Relaxed structures from a DFT study of the reaction N-H* + SiCl4 → N-SiCl3* + HCl (first ligand exchange) on AlN(10-10), with one NH2 on each top Al and one H on each top N

They can include metastable forms and reference structures, such as a clean host or a free molecule. Learned potentials proposed many of the starting structures, and made any amorphous part.

A slab (Al48Cl3H35N60Si), relaxed in r2SCAN+rVV10 with the first 72 atoms held:
147
Lattice="10.556 0 0 -4.6852 8.7729 0 0 0 30" pbc="T T F"
H 1.182 0.505 6
H 3.919 1.971 6
H 6.657 3.428 6
H -1.161 4.895 6
H 1.577 6.352 6
H 4.315 7.818 6
H 2.739 0.37 6.476
H 5.476 1.83 6.475
H 8.215 3.294 6.476
H 0.396 4.754 6.476
H 3.135 6.218 6.476
H 5.872 7.679 6.476
N 1.778 0.233 6.77
N 4.515 1.695 6.77
N 7.253 3.156 6.771
N -0.566 4.62 6.77
N 2.173 6.081 6.771
N 4.91 7.544 6.77
H 8.093 1.277 7.665
H 0.274 2.738 7.665
H 3.012 4.201 7.665
H 5.75 5.662 7.665
H -2.068 7.125 7.665
H 0.67 8.586 7.665
Al 1.391 0.721 8.49
Al 4.128 2.183 8.49
Al 6.866 3.645 8.49
Al -0.952 5.107 8.49
Al 1.786 6.569 8.49
Al 4.524 8.031 8.49
N 8.298 0.921 8.607
N 0.48 2.384 8.607
N 3.218 3.846 8.607
N 5.956 5.308 8.607
N -1.863 6.77 8.607
N 0.875 8.232 8.607
N 3.023 0.95 9.423
N 5.761 2.412 9.423
N -2.057 3.875 9.423
N 0.681 5.337 9.423
N 3.418 6.799 9.423
N -4.4 8.261 9.423
Al 6.633 0.752 9.457
Al 9.371 2.214 9.457
Al 1.553 3.676 9.457
Al 4.29 5.138 9.457
Al 7.028 6.6 9.457
Al -0.79 8.062 9.457
Al 0.003 0.001 11.213
N 6.924 0.212 11.232
Al 2.741 1.463 11.213
N -0.894 1.674 11.232
Al 5.479 2.925 11.213
N 1.843 3.136 11.232
Al -2.339 4.387 11.213
N 4.581 4.598 11.232
Al 0.398 5.849 11.213
N -3.237 6.06 11.232
Al 3.136 7.311 11.213
N -0.499 7.522 11.232
Al 5.278 0.001 12.131
N 1.648 0.213 12.116
Al 8.016 1.463 12.131
N 4.386 1.676 12.116
Al 0.198 2.925 12.131
N 7.124 3.138 12.116
Al 2.936 4.387 12.131
N -0.694 4.6 12.116
Al 5.673 5.849 12.131
N 2.043 6.062 12.116
Al -2.145 7.311 12.131
N 4.781 7.524 12.116
Al 1.37 0.731 13.906
N 8.294 0.943 13.92
Al 4.106 2.194 13.907
N 0.479 2.407 13.918
Al 6.844 3.656 13.904
N 3.214 3.869 13.919
Al -0.973 5.118 13.906
N 5.952 5.331 13.917
Al 1.764 6.582 13.905
N -1.863 6.794 13.923
Al 4.503 8.042 13.906
N 0.871 8.256 13.921
Al 6.649 0.733 14.822
N 3.014 0.941 14.808
Al -1.166 2.192 14.818
N 5.753 2.405 14.804
Al 1.57 3.656 14.822
N 8.49 3.864 14.799
Al 4.307 5.119 14.82
N 0.674 5.332 14.805
Al -3.512 6.579 14.819
N 3.408 6.793 14.805
Al -0.772 8.043 14.828
N -4.407 8.252 14.804
Al -0.007 0.015 16.583
N 6.925 0.221 16.617
Al 2.717 1.481 16.584
N -0.88 1.675 16.602
Al 5.464 2.95 16.578
N 1.851 3.143 16.611
Al 8.197 4.404 16.573
N 4.589 4.606 16.606
Al 0.379 5.868 16.58
N -3.232 6.063 16.604
Al 3.119 7.336 16.578
N -0.483 7.536 16.629
N 1.659 0.176 17.441
N 4.381 1.667 17.426
N 7.13 3.11 17.429
N -0.691 4.571 17.411
N 2.042 6.047 17.43
N 4.784 7.497 17.425
Al 5.289 0.017 17.545
Al 8.047 1.453 17.537
Al 0.215 2.914 17.539
Al 2.959 4.378 17.54
Al 5.694 5.833 17.547
Al -2.124 7.28 17.548
H 1.455 0.543 18.381
H 4.169 2.024 18.367
H 6.92 3.474 18.369
H -0.92 4.916 18.353
H 1.886 6.348 18.395
H 4.581 7.839 18.372
N 8.438 0.92 19.244
N -1.719 6.673 19.228
N 0.591 2.427 19.254
N 3.337 3.954 19.261
N 6.088 5.336 19.254
N 1.035 8.497 19.329
H 2.064 8.486 19.401
H 9.422 0.977 19.493
H -0.755 6.772 19.524
H 1.541 2.586 19.568
H 4.296 4 19.583
H 7.048 5.445 19.56
H 7.926 1.293 20.033
H -0.028 2.643 20.024
H 2.731 4.132 20.048
H 5.485 5.55 20.036
H -2.277 6.961 20.021
Si 5.119 0.102 20.842
Cl 3.197 0.796 20.803
Cl 6.195 1.586 21.784
Cl 0.47 7.27 22.12

A slab (Al48Cl3H35N60Si), relaxed in r2SCAN+rVV10 with the first 72 atoms held:
147
Lattice="10.556 0 0 -4.6852 8.7729 0 0 0 30" pbc="T T F"
H 1.182 0.505 6
H 3.92 1.971 6
H 6.657 3.428 6
H -1.161 4.895 6
H 1.577 6.352 6
H 4.315 7.818 6
H 2.739 0.37 6.476
H 5.476 1.83 6.475
H 8.215 3.294 6.476
H 0.396 4.754 6.476
H 3.135 6.218 6.476
H 5.872 7.679 6.476
N 1.778 0.233 6.77
N 4.515 1.695 6.77
N 7.253 3.156 6.77
N -0.566 4.62 6.77
N 2.173 6.081 6.771
N 4.91 7.544 6.77
H 8.093 1.277 7.665
H 0.274 2.738 7.665
H 3.012 4.201 7.665
H 5.75 5.662 7.665
H -2.068 7.125 7.665
H 0.67 8.586 7.665
Al 1.391 0.721 8.49
Al 4.128 2.183 8.49
Al 6.866 3.645 8.49
Al -0.952 5.107 8.49
Al 1.786 6.569 8.49
Al 4.524 8.031 8.49
N 8.298 0.921 8.608
N 0.48 2.384 8.607
N 3.218 3.846 8.607
N 5.956 5.308 8.607
N -1.863 6.77 8.607
N 0.875 8.232 8.607
N 3.023 0.95 9.423
N 5.761 2.412 9.423
N -2.057 3.875 9.423
N 0.681 5.337 9.423
N 3.418 6.799 9.423
N -4.4 8.261 9.423
Al 6.633 0.752 9.457
Al 9.371 2.214 9.457
Al 1.553 3.676 9.457
Al 4.29 5.138 9.457
Al 7.028 6.6 9.457
Al -0.79 8.062 9.457
Al 0.003 0.001 11.213
N 6.924 0.212 11.232
Al 2.741 1.463 11.213
N -0.894 1.674 11.232
Al 5.479 2.925 11.213
N 1.844 3.136 11.232
Al -2.339 4.387 11.213
N 4.581 4.598 11.232
Al 0.398 5.849 11.213
N -3.237 6.06 11.232
Al 3.136 7.311 11.213
N -0.499 7.522 11.232
Al 5.278 0.001 12.131
N 1.648 0.214 12.116
Al 8.016 1.463 12.131
N 4.386 1.676 12.116
Al 0.198 2.925 12.131
N 7.124 3.138 12.116
Al 2.936 4.387 12.131
N -0.694 4.6 12.116
Al 5.673 5.849 12.131
N 2.043 6.062 12.116
Al -2.145 7.311 12.131
N 4.781 7.524 12.116
Al 1.37 0.732 13.907
N 8.293 0.943 13.92
Al 4.107 2.193 13.908
N 0.479 2.407 13.917
Al 6.844 3.655 13.905
N 3.214 3.869 13.919
Al -0.973 5.118 13.906
N 5.951 5.33 13.916
Al 1.763 6.582 13.906
N -1.863 6.794 13.922
Al 4.502 8.043 13.906
N 0.871 8.256 13.922
Al 6.648 0.733 14.824
N 3.015 0.941 14.81
Al -1.166 2.193 14.818
N 5.752 2.405 14.806
Al 1.57 3.657 14.823
N 8.49 3.865 14.799
Al 4.307 5.119 14.82
N 0.673 5.332 14.806
Al -3.512 6.58 14.818
N 3.408 6.793 14.804
Al -0.771 8.043 14.829
N -4.407 8.253 14.803
Al -0.009 0.016 16.582
N 6.925 0.221 16.619
Al 2.719 1.481 16.586
N -0.881 1.676 16.602
Al 5.463 2.948 16.581
N 1.852 3.143 16.61
Al 8.196 4.405 16.574
N 4.589 4.605 16.606
Al 0.379 5.868 16.581
N -3.232 6.064 16.601
Al 3.119 7.336 16.578
N -0.483 7.535 16.628
N 1.657 0.178 17.44
N 4.384 1.663 17.433
N 7.13 3.111 17.43
N -0.692 4.571 17.413
N 2.041 6.046 17.429
N 4.783 7.498 17.423
Al 8.047 1.454 17.537
Al 0.217 2.913 17.539
Al 2.958 4.379 17.54
Al 5.693 5.834 17.545
Al -2.126 7.284 17.545
Al 5.292 0.01 17.552
H 1.453 0.543 18.381
H 4.172 2.019 18.373
H 6.92 3.475 18.369
H -0.92 4.909 18.358
H 1.884 6.35 18.394
H 4.582 7.837 18.371
N 8.441 0.924 19.242
N -1.735 6.689 19.228
N 0.594 2.429 19.254
N 3.332 3.957 19.261
N 6.082 5.342 19.254
N 1.057 8.475 19.327
H 2.085 8.491 19.39
H 9.424 0.98 19.492
H -0.769 6.728 19.528
H 1.545 2.583 19.569
H 4.29 4.006 19.584
H 7.041 5.462 19.56
H 7.926 1.276 20.039
H -0.025 2.638 20.026
H 2.724 4.142 20.046
H 5.475 5.563 20.032
H -2.281 6.987 20.025
Cl 3.27 0.813 20.853
Si 0.454 8.756 20.861
Cl 6.31 1.284 21.944
Cl 0.355 7.053 22.008

A slab (Al48Cl3H35N60Si), relaxed in r2SCAN+rVV10 with the first 72 atoms held:
147
Lattice="10.556 0 0 -4.6852 8.7729 0 0 0 30" pbc="T T F"
H 1.182 0.505 6
H 3.919 1.971 6
H 6.657 3.428 6
H -1.161 4.895 6
H 1.577 6.352 6
H 4.315 7.818 6
H 2.739 0.37 6.476
H 5.476 1.83 6.475
H 8.215 3.294 6.476
H 0.396 4.754 6.476
H 3.135 6.218 6.476
H 5.872 7.679 6.476
N 1.778 0.233 6.77
N 4.515 1.695 6.77
N 7.253 3.156 6.771
N -0.566 4.62 6.77
N 2.173 6.081 6.771
N 4.91 7.544 6.77
H 8.093 1.277 7.665
H 0.274 2.738 7.665
H 3.012 4.201 7.665
H 5.75 5.662 7.665
H -2.068 7.125 7.665
H 0.67 8.586 7.665
Al 1.391 0.721 8.49
Al 4.128 2.183 8.49
Al 6.866 3.645 8.49
Al -0.952 5.107 8.49
Al 1.786 6.569 8.49
Al 4.524 8.031 8.49
N 8.298 0.921 8.607
N 0.48 2.384 8.607
N 3.218 3.846 8.607
N 5.956 5.308 8.607
N -1.863 6.77 8.607
N 0.875 8.232 8.607
N 3.023 0.95 9.423
N 5.761 2.412 9.423
N -2.057 3.875 9.423
N 0.681 5.337 9.423
N 3.418 6.799 9.423
N -4.4 8.261 9.423
Al 6.633 0.752 9.457
Al 9.371 2.214 9.457
Al 1.553 3.676 9.457
Al 4.29 5.138 9.457
Al 7.028 6.6 9.457
Al -0.79 8.062 9.457
Al 0.003 0.001 11.213
N 6.924 0.212 11.232
Al 2.741 1.463 11.213
N -0.894 1.674 11.232
Al 5.479 2.925 11.213
N 1.843 3.136 11.232
Al -2.339 4.387 11.213
N 4.581 4.598 11.232
Al 0.398 5.849 11.213
N -3.237 6.06 11.232
Al 3.136 7.311 11.213
N -0.499 7.522 11.232
Al 5.278 0.001 12.131
N 1.648 0.213 12.116
Al 8.016 1.463 12.131
N 4.386 1.676 12.116
Al 0.198 2.925 12.131
N 7.124 3.138 12.116
Al 2.936 4.387 12.131
N -0.694 4.6 12.116
Al 5.673 5.849 12.131
N 2.043 6.062 12.116
Al -2.145 7.311 12.131
N 4.781 7.524 12.116
Al 1.371 0.733 13.909
N 8.297 0.944 13.916
Al 4.103 2.194 13.903
N 0.472 2.403 13.926
Al 6.848 3.658 13.904
N 3.206 3.866 13.921
Al -0.968 5.12 13.904
N 5.952 5.332 13.92
Al 1.766 6.579 13.906
N -1.866 6.794 13.921
Al 4.505 8.044 13.905
N 0.87 8.252 13.917
Al 6.649 0.732 14.805
N 3.016 0.944 14.81
Al 9.384 2.186 14.83
N 5.752 2.403 14.79
Al 1.561 3.652 14.833
N -2.056 3.865 14.796
Al 4.3 5.118 14.818
N 0.674 5.331 14.806
Al -3.512 6.583 14.822
N 3.415 6.795 14.8
Al -0.773 8.043 14.826
N -4.407 8.259 14.815
Al 10.544 0.013 16.596
N 6.937 0.218 16.587
Al 2.733 1.488 16.587
N 9.637 1.655 16.641
Al 5.454 2.952 16.559
N 1.82 3.122 16.626
Al -2.342 4.419 16.563
N 4.565 4.595 16.6
Al 0.391 5.874 16.585
N -3.232 6.068 16.607
Al 3.131 7.328 16.578
N -0.492 7.535 16.62
N 1.663 0.197 17.439
N 4.406 1.656 17.43
N 7.127 3.14 17.381
N -0.68 4.583 17.428
N 2.063 6.038 17.41
N 4.798 7.494 17.437
Al 7.974 1.468 17.521
Al 5.687 5.804 17.536
Al -2.13 7.285 17.549
Al 0.63 8.765 17.529
Al 0.177 2.898 17.572
Al 2.931 4.359 17.551
H 6.929 3.583 18.297
H 1.529 0.491 18.408
H 4.24 2.03 18.376
H -0.866 4.967 18.365
H 1.889 6.38 18.362
H 4.63 7.725 18.427
N 5.964 5.118 19.206
N 1.013 8.248 19.233
N 0.155 2.437 19.331
N 3.143 3.807 19.272
N -1.891 6.746 19.261
N 7.723 1.182 19.418
H 5.242 4.48 19.533
H 2.438 3.16 19.611
H -2.437 5.983 19.639
H 0.364 7.541 19.567
H 7.153 1.99 19.678
H 0.303 1.534 19.758
H 8.609 1.392 19.881
H 3.269 4.489 20.012
H 6.166 5.732 19.985
H -1.583 7.315 20.038
H 0.237 3.131 20.063
Si 2.157 8.528 20.467
Cl 4.144 7.68 20.628
Cl 1.4 6.819 21.652
Cl 6.449 1.151 21.976

A slab (Al48Cl4H36N60Si), relaxed in r2SCAN+rVV10 with the first 72 atoms held:
149
Lattice="10.556 0 0 -4.6852 8.7729 0 0 0 30" pbc="T T F"
H 1.182 0.505 6
H 3.919 1.971 6
H 6.657 3.428 6
H -1.161 4.895 6
H 1.577 6.352 6
H 4.315 7.818 6
H 2.739 0.37 6.476
H 5.476 1.83 6.475
H 8.215 3.294 6.476
H 0.396 4.754 6.476
H 3.135 6.218 6.476
H 5.872 7.679 6.476
N 1.778 0.233 6.77
N 4.515 1.695 6.77
N 7.253 3.156 6.771
N -0.566 4.62 6.77
N 2.173 6.081 6.771
N 4.91 7.544 6.77
H 8.093 1.277 7.665
H 0.274 2.738 7.665
H 3.012 4.201 7.665
H 5.75 5.662 7.665
H -2.068 7.125 7.665
H 0.67 8.586 7.665
Al 1.391 0.721 8.49
Al 4.128 2.183 8.49
Al 6.866 3.645 8.49
Al -0.952 5.107 8.49
Al 1.786 6.569 8.49
Al 4.524 8.031 8.49
N 8.298 0.921 8.607
N 0.48 2.384 8.607
N 3.218 3.846 8.607
N 5.956 5.308 8.607
N -1.863 6.77 8.607
N 0.875 8.232 8.607
N 3.023 0.95 9.423
N 5.761 2.412 9.423
N -2.057 3.875 9.423
N 0.681 5.337 9.423
N 3.418 6.799 9.423
N -4.4 8.261 9.423
Al 6.633 0.752 9.457
Al 9.371 2.214 9.457
Al 1.553 3.676 9.457
Al 4.29 5.138 9.457
Al 7.028 6.6 9.457
Al -0.79 8.062 9.457
Al 0.003 0.001 11.213
N 6.924 0.212 11.232
Al 2.741 1.463 11.213
N -0.894 1.674 11.232
Al 5.479 2.925 11.213
N 1.843 3.136 11.232
Al -2.339 4.387 11.213
N 4.581 4.598 11.232
Al 0.398 5.849 11.213
N -3.237 6.06 11.232
Al 3.136 7.311 11.213
N -0.499 7.522 11.232
Al 5.278 0.001 12.131
N 1.648 0.213 12.116
Al 8.016 1.463 12.131
N 4.386 1.676 12.116
Al 0.198 2.925 12.131
N 7.124 3.138 12.116
Al 2.936 4.387 12.131
N -0.694 4.6 12.116
Al 5.673 5.849 12.131
N 2.043 6.062 12.116
Al -2.145 7.311 12.131
N 4.781 7.524 12.116
Al 1.367 0.732 13.904
N 8.291 0.942 13.923
Al 4.111 2.197 13.904
N 0.472 2.404 13.919
Al 6.847 3.655 13.908
N 3.215 3.87 13.92
Al -0.974 5.115 13.905
N 5.952 5.33 13.919
Al 1.77 6.581 13.905
N -1.869 6.789 13.918
Al 4.503 8.043 13.909
N 0.874 8.255 13.919
Al 6.649 0.731 14.829
N 3.018 0.939 14.797
Al 9.383 2.19 14.829
N 5.756 2.404 14.806
Al 1.566 3.654 14.816
N -2.063 3.87 14.811
Al 4.307 5.122 14.825
N 0.675 5.33 14.796
Al 7.04 6.578 14.819
N 3.409 6.797 14.813
Al -0.773 8.04 14.799
N -4.404 8.254 14.81
Al 10.534 0.019 16.589
N 6.905 0.206 16.63
Al 2.724 1.499 16.563
N 9.651 1.665 16.614
Al 5.469 2.954 16.584
N 1.838 3.136 16.6
Al 8.2 4.398 16.593
N 4.591 4.608 16.607
Al 0.398 5.853 16.571
N -3.229 6.067 16.615
Al 3.133 7.333 16.599
N -0.492 7.512 16.594
N 1.662 0.2 17.417
N 4.385 1.663 17.414
N 7.134 3.106 17.428
N -0.683 4.581 17.421
N 2.054 6.044 17.419
N 4.803 7.496 17.44
Al 0.202 2.892 17.548
Al 2.952 4.361 17.535
Al -2.126 7.31 17.467
Al 0.563 8.769 17.491
Al 8.019 1.434 17.58
Al 5.686 5.826 17.57
H 1.594 0.506 18.393
H 4.179 2.038 18.355
H 6.966 3.501 18.367
H -0.731 4.852 18.408
H 1.856 6.215 18.412
H 4.568 7.897 18.367
N 3.26 3.84 19.24
N 6.026 5.218 19.249
N 8.313 0.804 19.258
N 0.286 2.519 19.307
N -1.922 6.984 19.334
N 0.607 8.417 19.368
H 2.535 3.259 19.648
H 5.399 4.502 19.601
H -2.013 5.992 19.555
H 1.47 7.944 19.636
H 9.083 1.303 19.699
H 5.397 0.566 19.799
H 0.728 1.746 19.784
H -2.77 7.369 19.755
H 3.48 4.532 19.947
H 7.624 0.645 19.979
H 0.187 3.262 19.987
H 6.312 5.764 20.051
Cl 0.493 5.711 20.359
Cl 2.911 0.778 20.584
Si -0.65 7.627 20.68
Cl -1.97 6.738 22.14
Cl 0.721 8.332 22.187

A slab (Al48Cl4H36N60Si), relaxed in r2SCAN+rVV10 with the first 72 atoms held:
149
Lattice="10.556 0 0 -4.6852 8.7729 0 0 0 30" pbc="T T F"
H 1.182 0.505 6
H 3.919 1.971 6
H 6.657 3.428 6
H -1.161 4.895 6
H 1.577 6.352 6
H 4.315 7.818 6
H 2.739 0.37 6.476
H 5.476 1.83 6.475
H 8.215 3.294 6.476
H 0.396 4.754 6.476
H 3.135 6.218 6.476
H 5.872 7.679 6.476
N 1.778 0.233 6.77
N 4.515 1.695 6.77
N 7.253 3.156 6.771
N -0.566 4.62 6.77
N 2.173 6.081 6.771
N 4.91 7.544 6.77
H 8.093 1.277 7.665
H 0.274 2.738 7.665
H 3.012 4.201 7.665
H 5.75 5.662 7.665
H -2.068 7.125 7.665
H 0.67 8.586 7.665
Al 1.391 0.721 8.49
Al 4.128 2.183 8.49
Al 6.866 3.645 8.49
Al -0.952 5.107 8.49
Al 1.786 6.569 8.49
Al 4.524 8.031 8.49
N 8.298 0.921 8.607
N 0.48 2.384 8.607
N 3.218 3.846 8.607
N 5.956 5.308 8.607
N -1.863 6.77 8.607
N 0.875 8.232 8.607
N 3.023 0.95 9.423
N 5.761 2.412 9.423
N -2.057 3.875 9.423
N 0.681 5.337 9.423
N 3.418 6.799 9.423
N -4.4 8.261 9.423
Al 6.633 0.752 9.457
Al 9.371 2.214 9.457
Al 1.553 3.676 9.457
Al 4.29 5.138 9.457
Al 7.028 6.6 9.457
Al -0.79 8.062 9.457
Al 0.003 0.001 11.213
N 6.924 0.212 11.232
Al 2.741 1.463 11.213
N -0.894 1.674 11.232
Al 5.479 2.925 11.213
N 1.843 3.136 11.232
Al -2.339 4.387 11.213
N 4.581 4.598 11.232
Al 0.398 5.849 11.213
N -3.237 6.06 11.232
Al 3.136 7.311 11.213
N -0.499 7.522 11.232
Al 5.278 0.001 12.131
N 1.648 0.213 12.116
Al 8.016 1.463 12.131
N 4.386 1.676 12.116
Al 0.198 2.925 12.131
N 7.124 3.138 12.116
Al 2.936 4.387 12.131
N -0.694 4.6 12.116
Al 5.673 5.849 12.131
N 2.043 6.062 12.116
Al -2.145 7.311 12.131
N 4.781 7.524 12.116
Al 1.366 0.731 13.905
N 8.294 0.943 13.919
Al 4.111 2.197 13.905
N 0.473 2.406 13.92
Al 6.846 3.657 13.91
N 3.217 3.87 13.919
Al -0.975 5.115 13.906
N 5.954 5.331 13.922
Al 1.769 6.58 13.905
N -1.869 6.79 13.918
Al 4.503 8.041 13.908
N 0.874 8.254 13.917
Al 6.652 0.733 14.82
N 3.02 0.94 14.797
Al 9.381 2.195 14.826
N 5.754 2.404 14.81
Al 1.57 3.656 14.816
N -2.067 3.873 14.813
Al 4.31 5.118 14.829
N 0.674 5.329 14.796
Al -3.513 6.579 14.829
N 3.409 6.792 14.809
Al -0.774 8.04 14.799
N -4.406 8.252 14.805
Al 10.538 0.024 16.583
N 6.917 0.211 16.614
Al 2.717 1.496 16.563
N 9.651 1.673 16.607
Al 5.475 2.954 16.59
N 1.849 3.143 16.6
Al 8.197 4.4 16.601
N 4.598 4.603 16.613
Al 0.392 5.85 16.571
N -3.218 6.075 16.63
Al 3.133 7.33 16.592
N -0.492 7.513 16.593
N 1.658 0.207 17.413
N 4.387 1.655 17.417
N 7.133 3.103 17.444
N -0.688 4.58 17.42
N 2.051 6.041 17.42
N 4.799 7.497 17.425
Al 0.212 2.897 17.536
Al 2.962 4.368 17.548
Al -2.123 7.335 17.492
Al 0.585 8.758 17.466
Al 8.031 1.439 17.571
Al 5.695 5.833 17.578
H 1.459 0.589 18.353
H 4.169 1.88 18.394
H 6.934 3.523 18.371
H -0.721 4.841 18.413
H 1.853 6.233 18.407
H 4.563 7.854 18.364
N 8.352 0.813 19.248
N 0.479 2.348 19.239
N 3.23 4.094 19.307
N 6.056 5.252 19.261
N 0.747 8.408 19.332
N -1.855 7.108 19.37
H 9.298 0.927 19.599
H 1.365 2.63 19.644
H -1.956 6.132 19.646
H 1.624 7.935 19.552
H 5.216 4.886 19.706
H 5.581 0.554 19.752
H 3.634 3.299 19.782
H -2.671 7.55 19.798
H -0.217 2.542 19.948
H 2.666 4.587 19.988
H 6.551 5.769 19.974
H 7.742 0.876 20.051
Cl 0.458 5.691 20.355
Cl 3.225 0.944 20.588
Si -0.492 7.708 20.679
Cl 0.988 8.304 22.136
Cl -1.84 6.967 22.188

A slab (Al48Cl4H36N60Si), relaxed in r2SCAN+rVV10 with the first 72 atoms held:
149
Lattice="10.556 0 0 -4.6852 8.7729 0 0 0 30" pbc="T T F"
H 1.182 0.505 6
H 3.919 1.971 6
H 6.657 3.428 6
H -1.161 4.895 6
H 1.577 6.352 6
H 4.315 7.818 6
H 2.739 0.37 6.476
H 5.476 1.83 6.475
H 8.215 3.294 6.476
H 0.396 4.754 6.476
H 3.135 6.218 6.476
H 5.872 7.679 6.476
N 1.778 0.233 6.77
N 4.515 1.695 6.77
N 7.253 3.156 6.771
N -0.566 4.62 6.77
N 2.173 6.081 6.771
N 4.91 7.544 6.77
H 8.093 1.277 7.665
H 0.274 2.738 7.665
H 3.012 4.201 7.665
H 5.75 5.662 7.665
H -2.068 7.125 7.665
H 0.67 8.586 7.665
Al 1.391 0.721 8.49
Al 4.128 2.183 8.49
Al 6.866 3.645 8.49
Al -0.952 5.107 8.49
Al 1.786 6.569 8.49
Al 4.524 8.031 8.49
N 8.298 0.921 8.607
N 0.48 2.384 8.607
N 3.218 3.846 8.607
N 5.956 5.308 8.607
N -1.863 6.77 8.607
N 0.875 8.232 8.607
N 3.023 0.95 9.423
N 5.761 2.412 9.423
N -2.057 3.875 9.423
N 0.681 5.337 9.423
N 3.418 6.799 9.423
N -4.4 8.261 9.423
Al 6.633 0.752 9.457
Al 9.371 2.214 9.457
Al 1.553 3.676 9.457
Al 4.29 5.138 9.457
Al 7.028 6.6 9.457
Al -0.79 8.062 9.457
Al 0.003 0.001 11.213
N 6.924 0.212 11.232
Al 2.741 1.463 11.213
N -0.894 1.674 11.232
Al 5.479 2.925 11.213
N 1.843 3.136 11.232
Al -2.339 4.387 11.213
N 4.581 4.598 11.232
Al 0.398 5.849 11.213
N -3.237 6.06 11.232
Al 3.136 7.311 11.213
N -0.499 7.522 11.232
Al 5.278 0.001 12.131
N 1.648 0.213 12.116
Al 8.016 1.463 12.131
N 4.386 1.676 12.116
Al 0.198 2.925 12.131
N 7.124 3.138 12.116
Al 2.936 4.387 12.131
N -0.694 4.6 12.116
Al 5.673 5.849 12.131
N 2.043 6.062 12.116
Al -2.145 7.311 12.131
N 4.781 7.524 12.116
Al 1.374 0.732 13.907
N 8.294 0.944 13.92
Al 4.106 2.192 13.909
N 0.479 2.406 13.916
Al 6.845 3.656 13.906
N 3.212 3.866 13.917
Al -0.973 5.12 13.906
N 5.949 5.329 13.916
Al 1.765 6.579 13.905
N -1.865 6.795 13.921
Al 4.505 8.044 13.904
N 0.869 8.253 13.921
Al 6.645 0.73 14.815
N 3.016 0.942 14.817
Al -1.165 2.198 14.812
N 5.755 2.402 14.805
Al 1.569 3.654 14.823
N -2.064 3.867 14.803
Al 4.304 5.113 14.82
N 0.674 5.331 14.805
Al -3.514 6.579 14.817
N 3.414 6.794 14.801
Al -0.774 8.041 14.833
N -4.407 8.257 14.806
Al -0.004 0.021 16.58
N 6.925 0.212 16.613
Al 2.727 1.486 16.597
N -0.884 1.68 16.604
Al 5.465 2.946 16.583
N 1.843 3.133 16.607
Al -2.351 4.418 16.581
N 4.581 4.589 16.6
Al 0.382 5.869 16.583
N -3.239 6.064 16.596
Al 3.121 7.324 16.574
N -0.489 7.53 16.627
N 1.651 0.195 17.441
N 4.393 1.66 17.436
N 7.146 3.108 17.424
N -0.687 4.582 17.427
N 2.059 6.03 17.403
N 4.787 7.502 17.416
Al 8.029 1.452 17.465
Al 0.218 2.926 17.55
Al 5.695 5.809 17.538
Al 2.955 4.357 17.555
Al -2.133 7.281 17.551
Al 0.604 8.771 17.568
H 1.493 0.456 18.417
H 4.305 1.946 18.42
H 6.899 3.432 18.369
H -0.932 4.97 18.355
H 1.986 6.314 18.381
H 4.702 7.698 18.413
N -1.94 6.674 19.239
N 8.403 1.086 19.319
N 0.307 2.44 19.327
N 3.089 4.09 19.324
N 5.901 5.414 19.274
H 0.753 7.191 19.283
N 0.893 8.198 19.284
H 9.392 1.39 19.527
H 8.248 0.143 19.67
H 1.242 2.265 19.684
H 3.72 3.491 19.84
H 5.1 5.076 19.791
H 6.743 5.196 19.78
H -2.771 6.69 19.817
H -1.182 6.94 19.85
H 7.761 1.642 19.904
H -0.045 3.154 19.962
H 2.439 4.505 19.981
Cl 5.654 2.128 20.385
Si 0.784 8.541 20.959
Cl 0.689 6.363 21.458
Cl 3.666 0.219 21.86
Cl 7.142 0.043 22.159
